First-principles data

## copper nickel selenide (CuNi5Se8) [F-43m]
r2SCAN meta-GGA results
theoretical Eg: 0.0 eV

## Lu-Al compound Lu3Al2 [P42/mnm]
r2SCAN meta-GGA results
theoretical Eg: 0.0 eV